DFT results

When C_{O} in monoclinic ZrO₂ (threefold O site, charge -2) is calculated with GGA-PBEsol, the distance from C to O (the nearest O) is 2.66 Å, the stretching force constant between C and O (the nearest O) is 4.4 eV/Å², the distance from C to O (the 2nd nearest O) is 2.71 Å and the stretching force constant between C and O (the 2nd nearest O) is 4.3 eV/Å².